Te substituting for Se in rock-salt YSe (space group Fm-3m) (1 in 27) was studied in DFT (r2SCAN), where its DOS within ~0.4 eV of EF equals 0.457 states/eV per atom.
A Ga_Co× center in BaCoGa₄ (space group Pmma) (24-atom cell) was studied in DFT (r2SCAN), where its DOS within ~0.4 eV of EF equals 0.342 states/eV per atom.
Within DFT (PBEsol), a Na_Sn center in L12 Ni₃Sn (1 in 8) is found to have a DOS within ~0.4 eV of EF of 1.023 states/eV per atom, a spin polarization near EF of -4.33 % and a largest atomic spin magnetic moment of 0.043 μB.
A neutral Ru vacancy (site 3 of 3) in Sc4Ru3Pd (space group P4/mmm) (32-atom cell) was studied in DFT (r2SCAN), where its DOS within ~0.4 eV of EF equals 0.487 states/eV per atom.